DFT (PBEsol) run on SrRhHgH (P-6m2) finished: magnetization M = 0.00 μB/atom
r2SCAN meta-GGA run on AgAuAl2Se4 (I-4) finished: magnetization M = 0.00 μB/atom
r2SCAN meta-GGA run on LiSrIBr2 (P63/mmc) finished: magnetization M = 0.00 μB/atom
r2SCAN+rVV10 run on BaAgP (P6_3/mmc) finished: magnetization M = 0.00 μB/atom